Calculations on a (11-20)-oriented surface of PdNiGe (#156) (8.1 Å thick film) with PBE yield a work function Φ of 4.78 eV.
With PBE, we obtain for a (110)-oriented surface of MnCuZn2 (#123) (5.8 Å thick film) a work function Φ of 4.31 eV.
Calculations on a neutral N vacancy (site 3 of 8) in SnGe3Si2N8 (Pm) (42-atom cell) with PBEsol yield an average outward breathing displacement of the defect's nearest neighbours of -0.043 Å and a max. displacement of host atoms of 0.314 Å.
With SevenNet-l3i5 (machine-learned potential), we obtain for MgInAlO4 (#160) a V/N of 11.5 Å3/atom.
With rev-vdW-DF2, we obtain for Pt2Pd2Se6TeS (#1) a V/N of 22.6 Å3/atom.
With r2SCAN, we obtain for a (100)-oriented surface of PtNi3 (#12) (8.5 Å thick film) a D(E) averaged from about 0.2 eV below to about 0.2 eV above E_F of 0.904 states/eV per atom, a spin polarization P close to the Fermi level of -66.17 % and a highest spin moment of any atom of 0.997 μ_B.
Calculations on B6P5As (#8) with r2SCAN yield a lattice parameter along the a axis of 10.72 Å, a length of lattice vector b of 3.234 Å and a c of 9.150 Å.
With PBEsol, we obtain for a (001)-oriented surface of Zr2Ag (#139) (11.9 Å thick film) a D(E) averaged from about 0.2 eV below to about 0.2 eV above E_F of 1.359 states/eV per atom.
With LDA, we obtain for the neutral Zr vacancy in ZrO2 (#29) (24-site supercell) a net magnetic moment of the simulation cell (spin only) of 4 μ_B and a highest spin moment of any atom of 0.874 μ_B.
Calculations on Ca3NP (#221) with PBEsol yield a hole effective mass m_h* harmonically averaged over directions of 0.236 m_0, a Hill shear modulus of 56.72 GPa, an E_VRH of 133.1 GPa, an elastic stiffness c11 of 160.7 GPa, an elastic stiffness c12 of 21.60 GPa and an elastic stiffness c44 of 49.49 GPa.
Calculations on W substituting for Ta in Ta4BC (P4/mcc) (1 in 16) with r2SCAN (remark: doubtful: the cells may differ in a second way, such as a distortion that only some of them made, so their differences needn't come from the stated change) yield a D(E) averaged from about 0.4 eV below to about 0.4 eV above E_F of 0.404 states/eV per atom.
With PBE+D3(BJ), we obtain for HfTiS4 (#10) an E_f of -1.54 eV per atom.
With PBEsol, we obtain for the (010) surface of MgZn3O4 (Amm2) (11.7 Å film) a surface formation energy of 2.83 J/m².
With AM05, we obtain for the (100) surface of MgZnO2 (C2/m) (12.9 Å film) an ionisation energy of 4.95 eV.
With WC, we obtain for SnGeSi10 (Pm) (remark: doubtful: the gap is so narrow that the bands may be inverted) a hole effective mass m_h* harmonically averaged over directions of 0.257 m_0.
With PBEsol, we obtain for Ni2Au (#12) a calculated E_g of 0.00 eV.
With PET-OMat-S (machine-learned potential), we obtain for Sc4Au4SnGe3 (#215) an E_f of -0.71 eV per atom.
Calculations on Pb2HfRuO6 (#123) with PBE (remark: doubtful) yield a D(E) averaged from about 0.4 eV below to about 0.4 eV above E_F of 0.294 states/eV per atom and a highest spin moment of any atom of 1.352 μ_B.
With SevenNet-l3i5 (machine-learned potential), we obtain for Na2Li2Ba3SrH12 (#115) a maximum phonon frequency at Γ (simulation cell) of 1171 1/cm and a mixing energy relative to NaLiBa2H6 and NaLiSr2H6 in the Fm-3m structure of 2.524 meV per atom.
With r²SCAN+rVV10, we obtain for a (010)-oriented surface of YSc2In2N5 (#44) (9.2 Å thick film) a calculated E_g of 1.38 eV.
Calculations on a sheet of WMo3S8 (#6) (1 monolayer) with PBE+D3(BJ) yield an average distance from each atom to its closest neighbor of 2.403 Å, a distance between the outermost atomic planes of 3.143 Å, a lattice parameter along the a axis of 3.154 Å and a length of lattice vector b of 10.93 Å.
Calculations on RbH2CdOI3 (#9) with MACE-MPA-0 (machine-learned potential) yield an E_f of -1.15 eV per atom.
With AM05, we obtain for a Ba dopant on an Y site (site 1 of 2) in Y2TaNbO8 (#5) (sublattice concentration 1/4) a net magnetic moment of the simulation cell (spin only) of 0.936 μ_B and a highest spin moment of any atom of 0.144 μ_B.
Calculations on a Ga dopant on a Cd site in NaCdSb (#62) (sublattice concentration 1/8) with MACE-MPA-0+D3(BJ) (machine-learned potential) yield a substitutional energy of 0.17 eV.